gas-phase dissociation GeEt3 → GeEt2 + C2H5 | PBE0-D3(BJ)//ωB97X-D3(BJ) (remark: not checked against measurements) | bond dissociation energy at 0 K: 1.96 eV
gas-phase bond fission of ReOF3 yielding ReF3 + O | B2GP-PLYP-D3(BJ)//ωB97X-D3(BJ) (remark: not checked against measurements) | bond dissociation energy at 0 K: 6.35 eV
the gas-phase dissociation HfMeF2 → HfF2 + CH3 | PBE0-D3(BJ)//ωB97X-D3(BJ) (remark: not checked against measurements; the spin-orbit correction may lower a closed shell slightly too much) | bond dissociation energy at 0 K: 3.16 eV
IrCl(CO)3 → IrCl(CO)2 + CO (gas phase) | ωB97M-V//ωB97X-D3(BJ) (remark: not checked against measurements) | bond dissociation energy at 0 K: 1.46 eV
the gas-phase dissociation GeFI2 → GeFI + I | ωB97M-V//ωB97X-D3(BJ) (remark: not checked against measurements) | bond dissociation energy at 0 K: 0.72 eV
the gas-phase dissociation Ni(NMe2)2 → Ni(NMe2) + NMe2 | PBE0-D3(BJ)//ωB97X-D3(BJ) (remark: not checked against measurements; a ground state's spin is unsure) | bond dissociation energy at 0 K: 2.89 eV
gas-phase dissociation Ni(CO)3(CNMe) → Ni(CO)2(CNMe) + CO, CNMe: methyl isocyanide | r2SCAN-D4//ωB97X-D3(BJ) (remark: not checked against measurements) | bond dissociation energy at 0 K: 1.38 eV
reaction As(NH2)(g) → As(g) + NH2(g) | B2GP-PLYP-D3(BJ)//ωB97X-D3(BJ) (remark: not checked against measurements; a ground state's spin is unsure) | bond dissociation energy at 0 K: 2.58 eV
gas-phase bond fission of SnH2(OH2) yielding SnH(OH2) + H | r2SCAN-D4//ωB97X-D3(BJ) (remark: not checked against measurements) | bond dissociation energy at 0 K: 2.68 eV
the gas-phase dissociation CClBr2I → CBr2I + Cl | r2SCAN-D4//ωB97X-D3(BJ) (remark: not checked against measurements) | bond dissociation energy at 0 K: 2.69 eV
the gas-phase dissociation TiCl4(OH2) → TiCl4 + H2O | r2SCAN-D4//ωB97X-D3(BJ) (remark: not checked against measurements) | bond dissociation energy at 0 K: 0.32 eV
gas-phase dissociation TaMeCl2 → TaMeCl + Cl | B2GP-PLYP-D3(BJ)//ωB97X-D3(BJ) (remark: not checked against measurements; a ground state's spin is unsure) | bond dissociation energy at 0 K: 5.16 eV
gas-phase bond fission of CoH(CO)3 yielding Co(CO)3 + H | r2SCAN-D4//ωB97X-D3(BJ) (remark: not checked against measurements; the double hybrid and the other functionals disagree) | bond dissociation energy at 0 K: 2.37 eV
the gas-phase dissociation NbCl2 → NbCl + Cl | CCSD(T)//ωB97X-D3(BJ) (remark: not checked against measurements) | bond dissociation energy at 0 K: 5.12 eV
gas-phase bond fission of TaCl2(NH2) yielding TaCl(NH2) + Cl | B2GP-PLYP-D3(BJ)//ωB97X-D3(BJ) (remark: not checked against measurements; a ground state's spin is unsure) | bond dissociation energy at 0 K: 4.96 eV
the gas-phase dissociation SeF2 → SeF + F | B2GP-PLYP-D3(BJ)//ωB97X-D3(BJ) (remark: not checked against measurements) | bond dissociation energy at 0 K: 3.47 eV
gas-phase dissociation BMeCl → BMe + Cl | PBE0-D3(BJ)//ωB97X-D3(BJ) (remark: not checked against measurements) | bond dissociation energy at 0 K: 4.37 eV
the gas-phase dissociation SnCl(NH2) → Sn(NH2) + Cl | PBE0-D3(BJ)//ωB97X-D3(BJ) (remark: not checked against measurements) | bond dissociation energy at 0 K: 4.09 eV
the gas-phase dissociation HfCl(OMe) → Hf(OMe) + Cl | PBE0-D3(BJ)//ωB97X-D3(BJ) (remark: not checked against measurements; the spin-orbit correction may lower a closed shell slightly too much) | bond dissociation energy at 0 K: 5.12 eV
gas-phase bond fission of SiHF2Cl yielding SiHFCl + F | B2GP-PLYP-D3(BJ)//ωB97X-D3(BJ) (remark: not checked against measurements) | bond dissociation energy at 0 K: 6.77 eV
gas-phase bond fission of CF2ClI yielding CF2Cl + I | B2GP-PLYP-D3(BJ)//ωB97X-D3(BJ) (remark: not checked against measurements) | bond dissociation energy at 0 K: 2.00 eV
gas-phase bond fission of AsOF3 yielding AsF3 + O | PBE0-D3(BJ)//ωB97X-D3(BJ) (remark: not checked against measurements) | bond dissociation energy at 0 K: 2.67 eV
gas-phase dissociation MoCpMe2 → MoCpMe + CH3 | B2GP-PLYP-D3(BJ)//ωB97X-D3(BJ) (remark: not checked against measurements; a ground state's spin is unsure) | bond dissociation energy at 0 K: 2.24 eV
gas-phase bond fission of SiF2 yielding SiF + F | B2GP-PLYP-D3(BJ)//ωB97X-D3(BJ) (remark: not checked against measurements) | bond dissociation energy at 0 K: 6.54 eV